First-principles data

At the DFT (r2SCAN) level, a Li interstitial (Li_i) in O7 Si1 V2 in Pa-3, #205 shows an interstitial lithium binding energy of 1.82 eV, an insertion voltage V_ins (one Li atom added) of 1.82 V, a relaxation volume of one Li interstitial of 3.5 Å³ and a ΔM_tot of the cell on adding one Li atom of 1 Bohr magnetons.

At the DFT (r2SCAN) level, interstitial Li in Ta3AlC in Cmcm shows an interstitial lithium binding energy of -3.87 eV, an insertion voltage V_ins (one Li atom added) of -3.87 V, a relaxation volume of one Li interstitial of 11.1 Å³ and a ΔM_tot of the cell on adding one Li atom of 0.00 Bohr magnetons.

At the DFT (r2SCAN) level, a Li interstitial (Li_i) in inverse spinel magnesium gallate in Imma, #74 (remark: may include the filling of a band) shows an interstitial lithium binding energy of -1.50 eV and an insertion voltage V_ins (one Li atom added) of -1.50 V.

At the DFT (r2SCAN) level, a Li interstitial (Li_i) in La15 Ni8 O32 in Cm, #8 shows an interstitial lithium binding energy of 2.57 eV, an insertion voltage V_ins (one Li atom added) of 2.57 V, a relaxation volume of one Li interstitial of 5.3 Å³ and a ΔM_tot of the cell on adding one Li atom of 1 Bohr magnetons.

At the DFT (r2SCAN) level, a Li interstitial (Li_i) in N1 Ti1 Zr1 in Pmmn, #59 shows an interstitial lithium binding energy of -2.73 eV, an insertion voltage V_ins (one Li atom added) of -2.73 V, a relaxation volume of one Li interstitial of 12.8 Å³ and a ΔM_tot of the cell on adding one Li atom of 0.00 Bohr magnetons.

At the DFT (r2SCAN) level, interstitial Li in RbFe2P2 in I4/mmm (remark: may include the filling of a band) shows an interstitial lithium binding energy of -0.01 eV and an insertion voltage V_ins (one Li atom added) of -0.01 V.

At the DFT (r2SCAN) level, a Li interstitial (Li_i) in cubic indium(III) oxide (remark: may include the filling of a band) shows an interstitial lithium binding energy of 0.77 eV and an insertion voltage V_ins (one Li atom added) of 0.77 V.

According to DFT (r2SCAN), interstitial Li in Sn2GeSi in I-42d (remark: may include the filling of a band) has an interstitial lithium binding energy of 0.16 eV and an insertion voltage V_ins (one Li atom added) of 0.16 V.